Cu₂InGaO₄ (P-3m1, #164), +1.5% [0001] uniaxial strain; PBEsol; mean atomic volume: 12.3 Å^3/atom
BiInSeTe₂, isolated sheet; PBE (remark: doubtful); ionisation energy: 5.56 eV
W2MoReS8 (P-6m2), +2% biaxial strain in the (0001) plane; PBE+D3(BJ); DOS within ~0.4 eV of EF: 0.269 states/eV per atom; elastic strain energy: 8.397 meV atom⁻¹; average in-plane stress (tensile positive): 3.933 GPa
BaSnHf₂O₆ (P4/mmm, #123), at 5 GPa; revPBE; mean atomic volume: 14.4 Å^3/atom
Li₂Zn₂PAs (R3m, #160), (0001) in-plane biaxial strain of +1.2%; PBE; calculated direct gap Eg,dir: 0.854 eV
Ti₂NbPt (Fm-3m, #225); PET-OMat-S (machine-learned potential); vL (polycrystal): 5.029 km/s; polycrystalline shear wave velocity: 2.515 km/s; Debye temperature (elastic): 332.5 K
MgZn₇Te₈ (Pm, #6); PBEsol; crystal density: 5.443 g cm⁻³; mean nearest-neighbor separation: 2.638 Å; lattice constant a: 7.470 Å; unit-cell edge length b: 4.318 Å; c-axis lattice parameter: 14.21 Å; lattice parameter β (conventional cell): 90.02 °
SnSiO₄ (C2/m, #12); HSE06@PBE; calculated band gap: 4.55 eV
Mg₂CdZnO₄ (P3m1, #156), P3m1 ordering, 10% unlike pairs; PBE; mean atomic volume: 13.4 Å^3/atom
Na₂LiAlH₆ (Fm-3m, #225), +2% axial strain along [110] at fixed cross-section; r2SCAN (remark: doubtful); directional harmonic mean hole mass ⟨1/mh*⟩⁻¹: 0.651 m_0
Pd3Li3Al2 (Pmm2); PET-OMat-S (machine-learned potential); lowest ω_opt(Γ) (< 0 if imaginary): 82.83 1/cm
Ta₅Nb₅Ge₆ (Cm, #8), [010], [100] shear strain component = +1.2%; PBE; DOS within ~0.4 eV of EF: 0.392 states/eV per atom
LaNiInGa (Cmmm, #65); MACE-MPA-0 (machine-learned potential) (remark: without LO-TO splitting); maximum zone-center phonon frequency (no LO-TO splitting): 205 1/cm
fcc Ni, ferromagnetic configuration; optB88-vdW; magnetization M: 0.61 μ_B/atom; vs observed: Ni (fcc, Fm-3m): saturation moment per atom 0.6 μB
TiSnSe₄ (Cmmm, #65); LDA; DOS within ~0.2 eV of EF: 0.365 states/eV per atom
Li4NiF7 (F-43m); PBE (remark: doubtful); crystal density: 2.553 g cm⁻³; mean nearest-neighbor separation: 1.843 Å; lattice constant a: 8.296 Å; mean Ni-site bond distance (CN = 6): 1.924 Å